Crystal & Symmetry & Theory & Remark & Result \\
\hline
SrAl2TeO6 & No. 15 & r2SCAN & - & one-dimensional r.m.s. amplitude of vibration of strontium atoms at 298 K 0.084 angstrom; one-dimensional r.m.s. amplitude of vibration of aluminum atoms at 298 K 0.073 angstrom; one-dimensional r.m.s. amplitude of vibration of tellurium atoms at 298 K 0.075 angstrom; one-dimensional r.m.s. amplitude of vibration of oxygen atoms at 298 K 0.094 angstrom \\
AlVO4 & No. 12 & r2SCAN & - & average phonon frequency of the Al atoms 417 cm-1; average phonon frequency of the V atoms 387 cm-1; average phonon frequency of the O atoms 484 cm-1 \\
ordered Hg0.25Cd0.75S & No. 215 & r2SCAN & - & hole Fröhlich polaron binding energy 40 meV; electron polaron binding energy (Fröhlich model) 16 meV \\
AgMg2InS4 & No. 8 & r2SCAN & signs depend on the cell's orientation & electrooptic constant r13 0.81 pm/V; electrooptic constant r42 0.78 pm/V; electrooptic constant r51 0.26 pm/V; electrooptic constant r33 0.26 pm/V \\